A neutral vacancy on the In sublattice in InCo2Sc (space group P4/mmm) (32-atom cell, from the pure elements) was studied in hybrid DFT (HSE06) (remark: doubtful: it includes the strain energy of another functional's geometry), where its defect formation enthalpy ΔHf equals 3.65 eV.
A neutral vacancy on the Te sublattice (next to 1 Pt and 2 V) in a sheet of V2PtTe6 (27-atom cell, from the pure elements) was studied in PET-OMat-S (machine-learned potential), where its defect formation enthalpy ΔHf equals 1.29 eV.
Within SevenNet-0+D3(BJ) (machine-learned potential), a neutral vacancy on the S sublattice (site 4 of 7) in ordered Hf0.75Zr0.25S1.75Se0.25 (space group P3m1) (36-atom cell, from the pure elements) is found to have a defect formation enthalpy ΔHf of 3.35 eV.
A neutral vacancy on the Sb sublattice in GeBi2Sb2Te7 (space group P-3m1) (36-atom cell, from the pure elements) was studied in rVV10, where its defect formation enthalpy ΔHf equals 1.84 eV.
A neutral O self-interstitial in Ta4Sr3O12 (space group Im-3) (38-atom cell, from the pure elements) was studied in MACE-MPA-0 (machine-learned potential), where its defect formation enthalpy ΔHf equals -2.47 eV.
Within DFT (r2SCAN), a neutral vacancy on the O sublattice (site 2 of 5) in NbAlSc2O7 (space group Cm) (33-atom cell, from the pure elements) is found to have a defect formation enthalpy ΔHf of 6.68 eV.
Within r2SCAN+D4, a neutral vacancy on the Cu sublattice in Cu2SiSe4 (space group I-42m) (35-atom cell, from the pure elements) is found to have a defect formation enthalpy ΔHf of 1.45 eV.
A neutral Se self-interstitial in ordered Cd0.6Zn0.4S0.2Se0.8 (space group Cm) (30-atom cell, from the pure elements) was studied in PET-OMat-S (machine-learned potential), where its defect formation enthalpy ΔHf equals 1.64 eV.
Neutral antisite Pb on the Bi sublattice (site 2 of 3) in TiFe3Bi3PbO12 (space group P1) (40-atom cell, from the pure elements) was studied in DFT-LDA (remark: not the ground state; doubtful: it includes the strain energy of another functional's geometry), where its defect formation enthalpy ΔHf equals 0.27 eV.
Neutral antisite Pd on the Sc sublattice in Pd8Sc2Te (space group P4/mmm) (33-atom cell, from the pure elements) was studied in DFT (r2SCAN), where its defect formation enthalpy ΔHf equals 3.63 eV.
Within r2SCAN+SOC, a neutral vacancy on the Zr sublattice (site 2 of 2) in ZnZr8N4 (space group P-1) (26-atom cell, from the pure elements) (remark: doubtful: it includes the strain energy of another functional's geometry) is found to have a defect formation enthalpy ΔHf of 3.69 eV.
A neutral vacancy on the Sn sublattice (site 3 of 4) in ordered Si0.5Sn0.5 (space group P3m1) (32-atom cell, Sn-rich) was studied in MACE-MPA-0 (machine-learned potential), where its defect formation enthalpy ΔHf equals 1.36 eV.
A neutral B interstitial defect in InCu6O8Cl (space group Fm-3m) (32-atom cell, from the pure elements) was studied in DFT (r2SCAN), where its defect formation enthalpy ΔHf equals -2.84 eV.
Within PET-MAD-S 1.6 (machine-learned potential), a neutral Zr interstitial in SnZr2MoS8 (space group C2/m) (24-atom cell, from the pure elements) is found to have a defect formation enthalpy ΔHf of -3.55 eV.
A neutral vacancy on the Ru sublattice (site 5 of 8) in ordered W0.75Mo0.25Ru3 (space group Pmm2) (32-atom cell, from the pure elements) was studied in optPBE-vdW (remark: doubtful: it includes the strain energy of another functional's geometry), where its defect formation enthalpy ΔHf equals 2.36 eV.
Within DFT-LDA, neutral antisite Ca on the Al sublattice (site 1 of 5) in Al7AgCa2 (space group P4mm) (40-atom cell, from the pure elements) (remark: doubtful: it includes the strain energy of another functional's geometry) is found to have a defect formation enthalpy ΔHf of 1.50 eV.
Within DFT (r2SCAN), a neutral Sr vacancy in Sr8Rh5 (space group Pm-3m) (26-atom cell, Sr-rich) is found to have a defect formation enthalpy ΔHf of 1.68 eV.
A neutral vacancy on the Y sublattice (next to 3 Al, 1 Ga and 7 Y) in Al2GaY8 (space group P-1) (33-atom cell, from the pure elements) was studied in hybrid DFT (HSE06) (remark: doubtful: it includes the strain energy of another functional's geometry), where its defect formation enthalpy ΔHf equals 1.22 eV.
Within DFT (r2SCAN), neutral antisite La on the Al sublattice (next to 8 Al and 1 Fe) in Al11FeLa (space group P-1) (26-atom cell, from the pure elements) is found to have a defect formation enthalpy ΔHf of 1.84 eV.
Within DFT (r2SCAN), a neutral vacancy on the Ni sublattice in nickel sulfarsenide (space group P2_13) (24-atom cell, from the pure elements) is found to have a defect formation enthalpy ΔHf of 1.89 eV.
A neutral vacancy on the F sublattice (site 2 of 2) in AgPdRb2F6 (space group I4/mmm) (30-atom cell, from the pure elements) was studied in hybrid DFT (HSE06) (remark: doubtful: it includes the strain energy of another functional's geometry), where its defect formation enthalpy ΔHf equals 1.64 eV.
A neutral vacancy on the Ga sublattice in AlGaNAs (space group P222_1) (32-atom cell, from the pure elements) was studied in r2SCAN+D3(BJ)-ATM, where its defect formation enthalpy ΔHf equals 1.23 eV.
A neutral vacancy on the vanadium sublattice in Ga4V2Ca (space group I4/mmm) (28-atom cell, from the pure elements) was studied in SevenNet-l3i5 (machine-learned potential), where its defect formation enthalpy ΔHf equals 0.98 eV.
Neutral antisite In on the Cu sublattice in InCu4Sb (space group F-43m) (24-atom cell, from the pure elements) was studied in r2SCAN+rVV10+SOC (remark: doubtful), where its defect formation enthalpy ΔHf equals 0.33 eV.
Neutral antisite Lu on the K sublattice in LuKO2 (space group R-3m) (28-atom cell, from the pure elements) was studied in DFT (PBEsol) (remark: doubtful), where its defect formation enthalpy ΔHf equals 2.26 eV.
A neutral vacancy on the Sc sublattice in Ga6ScY2 (space group P-31m) (54-atom cell, from the pure elements) was studied in hybrid DFT (HSE06) (remark: doubtful: it includes the strain energy of another functional's geometry), where its defect formation enthalpy ΔHf equals 2.48 eV.
Within r2SCAN+rVV10, a neutral vacancy on the Co sublattice (next to 4 Co, 4 Ni and 4 Ru) in Ni2Co4Ru (space group I4mm) (35-atom cell, from the pure elements) is found to have a defect formation enthalpy ΔHf of 1.80 eV.
A neutral Pt self-interstitial in Pd3PtSe8 (space group C2/m) (36-atom cell, from the pure elements) was studied in PET-MAD-S 1.6 (machine-learned potential) (remark: doubtful: it includes the strain energy of another functional's geometry), where its defect formation enthalpy ΔHf equals 0.21 eV.
A neutral Cu self-interstitial in Ga4InCu3Y2 (space group P-4m2) (30-atom cell, from the pure elements) was studied in DFT (PBEsol), where its defect formation enthalpy ΔHf equals 1.31 eV.
Neutral antisite Ir on the Cu sublattice in Ga2CuNiIr2Ti2 (space group P-4m2) (32-atom cell, from the pure elements) was studied in DFT (PBEsol), where its defect formation enthalpy ΔHf equals -1.21 eV.
A neutral As vacancy (site 1 of 4) in In3PAs2 (space group P3m1) (48-atom cell, from the pure elements) was studied in DFT (PBEsol), where its defect formation enthalpy ΔHf equals 2.27 eV.
A neutral H interstitial defect in Ta4LaO12 (space group Im-3m) (34-atom cell, from the pure elements) was studied in DFT (r2SCAN), where its defect formation enthalpy ΔHf equals 2.62 eV.